When Zn2MgS3 [Cmc21] is calculated with PBEsol, the E_form is -1.02 eV atom⁻¹.